First-principles data

ZrWMoO₈ (zirconium tungsten molybdate) in P3m1 by r2SCAN+rVV10 => distance to the convex hull 58 meV per atom, cohesion energy 6.52 eV per atom, density 4.96 g/cm^3, E_form (SOC) -2.586 eV per atom